Calculated properties

GGA-PBEsol run on YCuOTe in Pmm2, no. 25 finished: bulk modulus K = 79 GPa